Calculated properties

HfPtTe4 (P2/m) by optB88-vdW => density of states N(E) averaged over approximately EF ± 0.2 eV 0.362 states/eV per atom
MoReS4, 2D sheet by r2SCAN meta-GGA => density of states N(E) averaged over approximately EF ± 0.2 eV 0.529 states/eV per atom
CoVAs2 (Pmn21) by DFT (PBEsol) => density of states N(E) averaged over approximately EF ± 0.2 eV 0.630 states/eV per atom, spin polarisation in the vicinity of the Fermi level 2.67 %, largest on-site spin moment 1.025 μ_B
La2FeAlO6 (P4/mmm), at 5 GPa by DFT (PBEsol) => density of states N(E) averaged over approximately EF ± 0.2 eV 0.249 states/eV per atom, spin polarisation in the vicinity of the Fermi level -57.73 %
PdCd2 (I4/mcm) by DFT (PBEsol) (remark: doubtful) => density of states N(E) averaged over approximately EF ± 0.2 eV 0.258 states/eV per atom
Zn3PSb (Pmm2), -1.2% biaxial strain in the (001) plane by DFT-LDA => density of states N(E) averaged over approximately EF ± 0.2 eV 0.172 states/eV per atom, average in-plane stress (tensile positive) -1.294 GPa
A15 Nb3Pb by revPBE (remark: doubtful: the average over energy may be far from the value at the Fermi level itself, and can even change the other way) => density of states N(E) averaged over approximately EF ± 0.2 eV 1.414 states/eV per atom
IrO2 (P42/mnm), +1.5% biaxial strain in the (110) plane by SCAN => density of states N(E) averaged over approximately EF ± 0.2 eV 0.503 states/eV per atom
CsCl-type ScAg by WC => density of states N(E) averaged over approximately EF ± 0.2 eV 0.864 states/eV per atom, average electron speed at the Fermi level 4.274 10⁵ m/s
TiTaRuCo5 (Pmm2) by r2SCAN+rVV10 => density of states N(E) averaged over approximately EF ± 0.2 eV 0.962 states/eV per atom
TiVO4 (I-4m2) by DFT (PBEsol) => density of states N(E) averaged over approximately EF ± 0.2 eV 0.516 states/eV per atom, spin polarisation in the vicinity of the Fermi level 88.88 %, largest on-site spin moment 0.896 μ_B
WMo3N4 (C2/m), +1.2% biaxial strain in the (100) plane by r2SCAN meta-GGA => density of states N(E) averaged over approximately EF ± 0.2 eV 0.402 states/eV per atom, energy relative to the unstrained structure 5.589 meV per atom, average in-plane stress (tensile positive) 7.545 GPa
SnGeS2Te2 (Pm), at 3 GPa by PBE+D3(BJ) => density of states N(E) averaged over approximately EF ± 0.2 eV 0.477 states/eV per atom
TiPtSe4 (P2/m), on the lattice of TiPtS4 by vdW-DF-C09 (remark: doubtful) => density of states N(E) averaged over approximately EF ± 0.2 eV 0.263 states/eV per atom
MnFePtNi5 (Immm), -1% uniaxial strain along [001] by r2SCAN meta-GGA => density of states N(E) averaged over approximately EF ± 0.2 eV 0.459 states/eV per atom, spin polarisation in the vicinity of the Fermi level -35.37 %, largest on-site spin moment 3.572 μ_B
SnWS4, sheet by DFT (PBE) => density of states N(E) averaged over approximately EF ± 0.2 eV 0.325 states/eV per atom